Computed values

AlGaO3 (space group R3c); r²SCAN's bands and phonons, by Fröhlich's formula; Fröhlich coupling α of the more strongly coupled carrier, with r2SCAN's phonons: 3.7